Calculated properties

formula, space group, system, theory, remark, result
bare w-ZnO(10-10), -, "C atom (in C9H21O3Ti; bonded to H, O and 2 C; C-O 1.42 Å, C-C 1.52 Å) of the adsorbed product of the step Ti(OiPr)4 → Ti(OiPr)3* + OiPr*, adsorbed at a surface density of 0.75 × 10¹⁴ per cm²", HSE06 ΔSCF on r2SCAN+rVV10 geometries, "its lab check passed, but had no case like this; the product may have lower forms", "core-level C 1s binding energy (from the vacuum level of the adsorbate-free surface, calibrated to one measured line) 292.51 eV"
amorphous Ga-Zn oxide (Ga:Zn = 1:5), -, "Zn atom (bonded to 4 O; 3.53 Å from the defect) at an O vacancy (charge +2; the missing O was bonded to 2 Ga and 1 Zn; nearest metals Ga at 1.9 Å, Zn at 2.2 Å, Zn at 3.3 Å, Zn at 3.5 Å and Zn at 3.5 Å)", r2SCAN, "not checked against measurements; a learned potential made the glass; includes a lasting rearrangement of the glass; without the cell's charged background, about 0.2 eV higher per unit of positive charge; with the core hole its sign may differ", initial-state Zn 1s binding-energy shift (relative to its element's mean in the defect-free film) -0.24 eV; initial-state Zn 1s binding-energy shift (relative to the same atom without the defect) -0.10 eV
Mg on Al's site in a stack of amorphous Al2O3 between Mo(110) electrodes with 6.2 more O per nm², -, "9.4 Å from the electrode's outer plane at interface 2, in the amorphous Al2O3, at a site bonded to 4 O, 8.9×10¹³ per cm²", r2SCAN, one site in one model; a lone defect's would differ; not checked against measurements, formation energy at the electrode's Fermi level (against hcp Mg and fcc Al) 1.08 eV
TaN, P-62m, "(10-10) surface, ε-phase structure, 18.0 Å slab, with a stepped cut in a cell of 2.91 × 10.40 Å, on one of the slab's two faces, for the outermost Ta atom", r2SCAN, r2SCAN probably overstates the clean faces' magnetism; may depend on the slab's thickness, Bader charge 1.65 e; shortest Ta-N distance 2.088 Å
wurtzite AlN, P63mc, "B on Al's site next to interstitial N, charge +1, spin 1, about Cs symmetry, nucleus: Al with 4 N at 1.87 to 1.90 Å, 4.2 Å from the atom with the most spin, mean of 2 alike", PBEsol on HSE06 geometries, the ground state is unsure, quadrupole coupling eQVzz/h of ²⁷Al 2.15 MHz; net spin on the atom (in its Voronoi cell) 0.009 electrons
Mo, No. 229, "ordered Mg-for-Mo substitution (1 per 16 Mo sites), charge-neutral Mo15Mg cell with Pm-3m symmetry", r2SCAN, good to about 1 Å³, volume change per Mg atom (from the pure host) 0.7 Å³
"amorphous HfO2 with 6.7 OH per nm², then modified (OH replaced by Br: 6.7 per nm²)", -, "recoil ejection of HfBr2 from the surface, kick along the outward normal to the group HfBr2 as a whole, which has 2 Hf-O and 1 Hf-Br bonds to the surface and whose Hf lies 2.07 Å below the highest atom, 1.19 nm² cell at 0 K", r2SCAN molecular dynamics, "not checked against measurements; it probably comes clear as an ion, and the cost of making it neutral is counted; may be off, as the trajectory didn't conserve energy well; the fragment may still share charge with the slab where its flight was stopped; a learned potential made the glass; the threshold for a recoil of one of its atoms alone could be quite different", threshold recoil energy (at which the Hf leaves as HfBr3O) 11.2 eV
polar orthorhombic (Pca21) Hf0.5Zr0.5O2 with La on 6.25% of the cation sites and H on 3.12% of the anion sites, -, "stress-free, one quasi-random Hf15Zr15La2O62H2 cell", r2SCAN+rVV10, -, effective coordination number of O 3.3; mean bond length of O 2.143 Å; effective coordination number of H 2.9; mean bond length of H 2.100 Å
HfOF2 in amorphous form, -, "reaction Hf(PMe3)* + PMe3(g) → Hf(PMe3)2* at a top Hf atom (originally bonded to 6 F), 1.39 nm² surface cell", RPBE//r2SCAN+rVV10, not checked against measurements; a state may be metastable; one site of one small amorphous model, reaction energy of the ligand's uptake 0.66 eV
oxygen in-diffusion at the Mo/Si-terminated tetragonal MoSi2(110) surface, -, "adsorbed oxygen at 5.6 atoms per nm² (3 per cell), only the most loosely bound atom leaving the adlayer, from its most favorable surface site to its most favorable site at most 2.15 Å below the surface", BEEF-vdW + harmonic transition-state theory on rescaled rev-vdW-DF2 geometries and vibrations, not checked against measurements; the saddle leads to a state with another adatom moved, log10 of the rate constant in s⁻¹ (200 °C) -7.6; log10 of the rate constant in s⁻¹ (300 °C) -4.0; log10 of the rate constant in s⁻¹ (400 °C) -1.4
monolayer CdCl2 on monolayer ZrSe2 in antiparallel AbC AcB stacking, -, "stacking order: bottom → top, anions: uppercase, in-plane lattices: strained to match", HSE06-D3(BJ) on r2SCAN+rVV10 geometries, not checked against measurements, electrostatic potential step (vacuum above minus below) 42.1 mV
dissociation of adsorbed SiH3CH2CHCH2 into adsorbed SiH2CH2CHCH2 and H on Ni/Si-terminated NiSi(010) (b < a < c setting), -, -, RPBE//rev-vdW-DF2, -, activation barrier from the adsorbed reactant 0.14 eV; energy of the transition state relative to the gas-phase reactant -1.24 eV
CdTe, -, "tellurium vacancy paired with a substitutional indium impurity at the cadmium site, charge -1, atom: Te with 3 Cd at 2.80 to 2.83 Å and 1 In at 3.10 Å, 3.1 Å from the defect", PBEsol ΔSCF on r2SCAN geometries, "such values missed their lab check, which had only other elements", core-level Te 3d binding-energy shift (relative to the perfect crystal) -0.45 eV
short-circuited TaN(111)/ZrO2(001)/TaN(111) capacitor with a polar Pca2_1 film and Ta-terminated electrodes, -, "d = 8 cation planes, B1-phase TaN strained to be commensurate with the film, one domain, abrupt junctions, P referred to the cubic fluorite parent phase", LDA on r2SCAN+rVV10 geometries, the same calculation in r2SCAN+rVV10 missed its lab check; an electrode reconstructed; includes any change in the interface's bonding, change in the electron barrier on polarization switching (pointing away from the electrode minus toward it) -0.69 eV
amorphous In-Ga-Zn oxide (In:Ga:Zn = 3:2:1), -, "O atom (bonded to 2 In and 1 Ga; 2.87 Å from the defect) at an O vacancy holding two H (charge +2; as one H on metal and a hydroxyl; the missing O was bonded to 2 In, 1 Ga and 1 Zn; nearest metals Zn at 1.8 Å, Ga at 1.9 Å, In at 2.8 Å, In at 2.8 Å and In at 3.2 Å)", r2SCAN, such values missed their lab check; a learned potential made the glass, quadrupole coupling C_Q of ¹⁷O 3.38 MHz; field-gradient asymmetry η 0.62
ZrO2 (Pca2₁), -, "(101)-oriented film under -2% epitaxial (biaxial) strain, coherent switching in which polar and spacer layers interchange", LDA, not checked against measurements, spontaneous polarization (half the charge switched along c) 61.1 μC/cm²
the aqueous cleavage of the Si-O bond of Si(OH)3-OH by water, -, "1 further explicit water, in pure water, associative path", ωB97M-V/SMD//B3LYP-D4, this method missed its lab check, electronic energy of the reactant complex relative to the separated reactants -32.8 kJ/mol; electronic energy of the first transition state relative to the separated reactants (Si-O forms) 10.1 kJ/mol; electronic energy of the intermediate relative to the separated reactants (adduct) 8.2 kJ/mol; electronic energy of the second transition state relative to the separated reactants (Si-O breaks and 2 H transfers) 59.1 kJ/mol; electronic energy of the product complex relative to the separated reactants -32.6 kJ/mol
the aqueous oxidation of the Ge-Si bond of GeHF2-SiH3 (a cluster model of SiGe) by H2O2, -, "3 further explicit waters, etchant at 1 mol/L, multistep oxidation", ωB97M-V/SMD//B3LYP-D4, this method missed its lab check; ωB97M-V's barriers for Ge and SiGe are far above those from measured etch rates, gas-phase electronic part of the Gibbs energy barrier at 25 °C 11.7 kJ/mol; continuum solvation part of the Gibbs energy barrier at 25 °C 16.4 kJ/mol; zero-point part of the Gibbs energy barrier at 25 °C -1.3 kJ/mol; thermal enthalpy part of the Gibbs energy barrier at 25 °C -0.4 kJ/mol; entropic (-TΔS) part of the Gibbs energy barrier at 25 °C 50.5 kJ/mol
atomic H adsorbed on Al/Co-terminated CoAl(110) precovered with 6.6 AlCl per nm², -, 0.91 nm² cell, RPBE//rev-vdW-DF2, the same calculation in rev-vdW-DF2 missed its lab check on clean surfaces, formation energy (against H2(g)) -0.47 eV; change in adsorption energy from the clean surface (positive if weaker) 0.13 eV
adsorbate-free Rh(111), -, "band of the Mo-F stretch of F bonded to Mo and Rh (mixed with the skeletal bend at Rh bonded to F and 9 Rh; the lower in wavenumber of 2 such; one mode per cell) at the reacting site after the step MoF6 → MoF5* + F*, cell area 1.0 nm²", r2SCAN+rVV10, such values missed their lab check in r2SCAN+rVV10; the product may have lower forms, harmonic wavenumber 409 cm-1
zinc blende AlN co-doped with 8.33% B and 8.33% Gd on the cation sites, -, "σ = 0, single SQS configuration, Al40B4Gd4N48", PBEsol, the same calculation in HSE06 missed its lab check; 4f levels left out, calculated band gap (counting any defect levels) 2.61 eV
"hydroxylated α-Al2O3(0001), with 15.3 bridging OH per nm²", -, "N atom (bonded to 3 C and Al) of intact adsorbed AlH3(NMe3), coverage 0.73 per nm²", r2SCAN ΔSCF on r2SCAN+rVV10 geometries, "its lab check passed, but had no case like this", "core-level N 1s binding energy (from the vacuum level of the adsorbate-free surface, calibrated to one measured line) 404.92 eV"
gaseous Pt(CO)3(SMe2), -, name: tricarbonyl(dimethyl sulfide)platinum, binary-encounter-Bethe (BEB) theory on Hartree-Fock orbitals with an ωB97M-V threshold, not checked against measurements, peak total electron-impact ionization cross section 22.3 Å²; electron energy at the peak of the ionization cross section 82 eV
MgZn3Se4, No. 215, "carbon interstitial defect, atomically ordered alloy", r2SCAN with HSE06 band edges, a lower state may be missing; the host's gap may be too narrow, transition level above valence band (+2/+1) 0.50 eV; transition level below conduction band (+2/+1) 2.14 eV; transition level above valence band (+1/0) 1.21 eV; transition level below conduction band (+1/0) 1.43 eV; transition level above valence band (0/-1) 2.03 eV; transition level below conduction band (0/-1) 0.60 eV
beta-Ga2O3, C2/m, "Li on Ga's site next to interstitial H, charge +1, spin 1, on the Ga site with 4 O at a mean 1.84 Å, about Cs symmetry, nucleus: Ga with 4 O at 1.82 to 1.85 Å, 3.25 Å from the atom with the most spin", PBEsol on HSE06 geometries, -, quadrupole coupling eQVzz/h of ⁶⁹Ga -18.1 MHz; net spin on the atom (in its Voronoi cell) -0.002 electrons
Zr/Al(110) (single adatom), -, -, transition-state theory on r2SCAN+rVV10, "this method missed its lab check on barriers; the adatom is metastable, as it's lower once it enters or rearranges the surface; the prefactor is assumed, and may be tenfold off", rate per path of exchange with a surface atom (25 °C) 1.4e+09 s⁻¹; rate per path of exchange with a surface atom (100 °C) 6.8e+09 s⁻¹; rate per path of exchange with a surface atom (250 °C) 4e+10 s⁻¹; rate per path of exchange with a surface atom (400 °C) 1.1e+11 s⁻¹
a free-standing (111) film of 6 cation layers cut from polar orthorhombic (Pca21) HfO2, -, "polar axis c, 1×2 cell, with 2 × (OH⁻ added on the positive face and H⁺ added on the negative face), doped with 1 Si for Hf per 90 Å² cell, dopants in the middle layers", PBEsol on r2SCAN+rVV10 geometries, not checked against measurements; sensitive to the arrangement of H; its sign can depend on which middle layer the dopants took, change on doping in the vacuum-level step (polarization's positive face minus polarization's negative face) -0.10 eV
"initially clean ZrN(100) with 4.8 nm⁻² of N replaced, each by 3 F", -, 0.84 nm² surface cell, r2SCAN+rVV10, "a rebuilt layer, which a real surface needn't reach; from a provisional projection; its electronic state is in doubt", mean ICOHP of the intact back bonds to N before the modification (lifted surface Zr bonded to 5 F of the added atoms) -3.57 eV; mean ICOHP of the intact back bonds to N after the modification (lifted surface Zr bonded to 5 F of the added atoms) -4.12 eV
gas-phase ligand-exchange reaction SiH2I2 + SnCl4 → SiHClI2 + SnHCl3, -, -, PW6B95-D3(BJ)//ωB97X-D3(BJ), not checked against measurements, "activation enthalpy at 298 K (from separated reactants, singlet path) 109.2 kJ/mol"
gaseous TeH(NHMe), -, name: hydrido(methylamido)tellurium, binary-encounter-Bethe (BEB) theory on G0W0 levels//ωB97X-D3(BJ), not checked against measurements, electron energy at the peak of the ionization cross section 62 eV
polar orthorhombic (Pca21) HfO2 with La on 3.12% of the cation sites and H on 1.56% of the anion sites, -, "σ = 0, single SQS configuration, Hf31LaO63H", PBEsol, not checked against measurements, lattice constant a 5.239 Å; lattice constant b 5.035 Å; lattice constant c 5.060 Å
the reaction SiH2Cl2* → SiHCl2* + H* on Ru/Si-terminated CsCl-type RuSi(110) precovered with 16.5 Ru per nm², -, 0.97 nm² cell, RPBE//rev-vdW-DF2, not checked against measurements; the program warned about an electronic state; an adsorbed state may be short-lived; it may split as it lands; the surface itself rearranges, reaction energy (each species adsorbed separately) -1.94 eV